the CuGaTeS (110) surface in Cc, no. 9 (outermost layer Cu, subsurface Te and, on the other side, outermost layer Te, subsurface Ga) was studied in r2SCAN meta-GGA, where its average surface energy equals 0.43 J/m² and its mean tensile surface stress averaged over in-plane directions equals 0.6 N/m.
Within r2SCAN meta-GGA, the Li4NpO5 (101) surface in I4/m, no. 87 (outermost layer Li, subsurface O and, on the other side, outermost layer O, subsurface Li, O and Np) is found to have an average surface energy of 0.91 J/m², a height of occupied surface states above the valence-band maximum (VBM) of 0.16 eV, an unoccupied surface-state position below the conduction band edge of 0.13 eV and a mean tensile surface stress averaged over in-plane directions of -0.2 N/m.
the TiAl3 (101) surface in I4/mmm, no. 139 (outermost layer Al, subsurface Al, Al, Ti, Al, Al, Al and Ti and, on the other side, outermost layer Al, subsurface Al, Ti, Al, Al, Al and Ti) was studied in r2SCAN meta-GGA, where its average surface energy equals 1.98 J/m² and its mean tensile surface stress averaged over in-plane directions equals 2.1 N/m.
The (101) surface of DyMn12 in I-4m2 (ending in half a plane of Mn over DyMn2 and, on the other side, ending in half a plane of Mn over Mn and 2 Mn) was studied in r2SCAN meta-GGA, where its average surface energy equals 1.72 J/m² and its mean tensile surface stress averaged over in-plane directions equals 0.6 N/m.
The (001) surface of Ba3TaO6 in C2/m (ending in half a plane of O over Ba) was studied in r2SCAN meta-GGA, where its average surface energy equals 0.62 J/m² and its mean tensile surface stress averaged over in-plane directions equals 1.2 N/m.
the Zr2Co2In (110) surface in P4/mbm, no. 127 (outermost layer 2 In, subsurface Zr and, on the other side, outermost layer Zr, subsurface Co) was studied in r2SCAN meta-GGA, where its average surface energy equals 1.89 J/m² and its mean tensile surface stress averaged over in-plane directions equals 1.4 N/m.
the SrLaZn10 (001) surface in Pmmm, no. 47 (outermost layer SrZn, subsurface Zn and, on the other side, outermost layer Zn, subsurface 2 Zn) was studied in r2SCAN meta-GGA, where its average surface energy equals 0.94 J/m² and its mean tensile surface stress averaged over in-plane directions equals 1.1 N/m.
the InCr3VTe8 (10-11) surface in R3m, no. 160 (outermost layer Cr, subsurface 3 Te and, on the other side, outermost layer In, subsurface 4 Te) was studied in r2SCAN+rVV10, where its average surface energy equals 0.53 J/m² and its mean tensile surface stress averaged over in-plane directions equals 0.2 N/m.